Computed values

- PbGe [No. 216]: rSCAN density of states within about 0.2 eV of the Fermi level 0.147 states/eV per atom